DFT results

1. AgTi₃ in No. 223: GGA-PBEsol DOS near EF (about ±0.4 eV) 1.244 states/eV per atom, highest zone-center phonon frequency of the computed cell 300.4 1/cm